Cu₂Al₂SeS₃ in C2, monoclinic by r2SCAN => effective mass of electrons 0.25 mₑ
Sr₂Hf₃O₈ in C2/m, monoclinic by PBEsol => effective mass of electrons 1.22 mₑ
NaBrF2 in P63/mmc by r2SCAN => effective mass of electrons 0.84 mₑ
CaAg₂SiS₄ in I222, orthorhombic by LDA (remark: doubtful: the gap is so narrow that the bands may be inverted) => effective mass of electrons 0.28 mₑ
ordered Ge₀.₃Si₀.₇ in I4̄m2, tetragonal by r2SCAN => effective mass of electrons 0.27 mₑ
NaAlSe₂ in P3̄m1, trigonal by r2SCAN => effective mass of electrons 0.41 mₑ
LaAuSe₂ in Pnnm, orthorhombic by r2SCAN => effective mass of electrons 0.40 mₑ
MgCd₂Be₂Te₅ in I4̄m2, tetragonal by r²SCAN+SOC => effective mass of electrons 0.18 mₑ
AgMg₂GaTe₄ in I4̄2m, tetragonal by PBEsol => effective mass of electrons 0.12 mₑ
KZnHgAlS₄ in C2, monoclinic by r²SCAN+D3(BJ)+SOC => effective mass of electrons 0.25 mₑ
BaSrCa2O2Se2 in P3m1 by TASK => effective mass of electrons 0.44 mₑ
Ag₂Ga₂Te₃S in C2, monoclinic by r2SCAN => effective mass of electrons 0.10 mₑ
LiO2Cl in C2/c by r2SCAN => effective mass of electrons 0.90 mₑ
cadmium cyanamide (CdCN₂) in I4̄2d, tetragonal by r2SCAN => effective mass of electrons 0.78 mₑ
PbCdSTe in Cm by r2SCAN (remark: doubtful) => effective mass of electrons 0.23 mₑ
Na₂CdZn₃AlGaO₈ in P1, triclinic by PBEsol => effective mass of electrons 0.26 mₑ
ScIn3O6 in P-6m2 by SCAN+rVV10 => effective mass of electrons 0.25 mₑ
RbK₂TaSe₄ in I4̄2m, tetragonal by r²SCAN+D3(BJ)-ATM => effective mass of electrons 1.04 mₑ
Mg3Zn3GeO8 in C2/m by r2SCAN => effective mass of electrons 0.30 mₑ
ordered AlP₀.₄As₀.₆ in C2, monoclinic by r²SCAN+D3(BJ)-ATM (remark: doubtful) => effective mass of electrons 0.32 mₑ
GaScAl₂N₄ in Cm, monoclinic by r2SCAN => effective mass of electrons 0.56 mₑ
Ac₂Lu₂Te₅S in Cm, monoclinic by r²SCAN+D3(BJ)-ATM => effective mass of electrons 0.45 mₑ
CaBiS₂Cl in C2/m, monoclinic by EV93 => effective mass of electrons 0.47 mₑ
FrKI₂ in R3̄m, rhombohedral by BEEF-vdW => effective mass of electrons 0.35 mₑ
Mg₃HgSe₂Te₂ in R3m, rhombohedral by LDA+U => effective mass of electrons 0.08 mₑ
ZnAlAsSe in R3m, rhombohedral by LDA => effective mass of electrons 0.10 mₑ
Cu₂SiTe₃ in Cmc2₁, orthorhombic by PBEsol (remark: doubtful: the gap is so narrow that the bands may be inverted) => effective mass of electrons 0.34 mₑ
YAgSe₂ in C2/m, monoclinic by LDA => effective mass of electrons 0.97 mₑ
ScGa₂AlN₄ in P2/m, monoclinic by LDA => effective mass of electrons 0.29 mₑ
Ba₂SrHf₃O₉ in P3̄m1, trigonal by PBEsol => effective mass of electrons 0.46 mₑ
Ag₂InGaF₆ in C2/m, monoclinic by LDA => effective mass of electrons 0.74 mₑ
Rb2MgHgF6 in Fm-3m by LDA => effective mass of electrons 0.54 mₑ